First-principles data

Crystal, Space group, Case, Theory, Volume [Å³ per atom]
ordered Ti0.5Zr0.5N, P-6m2, +2% biaxial strain in the (10-10) plane, PET-OMat-S (machine-learned potential), 11.2
Zr2TiO6 (zirconium titanium oxide), P-3m1, -, rigid-ion Morse (force field), 10.7
Hg2CdTe3 (mercury cadmium telluride), C2, +1.2% biaxial strain in the (001) plane, LDA, 29.5
ordered Mg0.125Zn0.875O, C2/m, -0.5% biaxial strain in the (001) plane, rigid-ion Morse (force field), 9.1
intermetallic NbW2Mo, Pm, at 6 GPa, PBE, 16.1
ordered Hf0.25Zr0.75O2, Amm2, -, PET-MAD-S 1.6+D3(BJ) (machine-learned potential), 11.1
KLi4NbO5 (potassium lithium niobium oxide), P-1, +1.5% biaxial strain in the (001) plane, PBEsol, 11.0
Ge2BiGaS5, P3m1, at 3 GPa, LDA, 18.9
VNbO4 (vanadium niobium oxide), Cmmm, -, PBEsol, 10.8
ordered Ge0.5Sn0.5O2, Cmmm, -, SevenNet-0+D3(BJ) (machine-learned potential), 11.0
In4GaAs2Sb3, R3m, +2% biaxial strain in the (001) plane, PBE, 33.5
TiPd6Ge3Si3, P-6m2, -, PBEsol, 15.3
Sn3NiTe4 (tin nickel telluride), R3m, -, rev-vdW-DF2, 28.8
Co4C2AsCl, P-6m2, at 4 GPa, r²SCAN, 10.6
intermetallic LiAg7, Fm-3m, -, RPBE, 18.3
HfZrIrP (hafnium zirconium iridium phosphide), Pm, -, MACE-MPA-0 (machine-learned potential), 17.7